First-principles data

orthorhombic Mg2Y3Au3In (space group Amm2), (010) face, t_film = 19.5 Å by r²SCAN => surface energy σ 1.42 J/m^2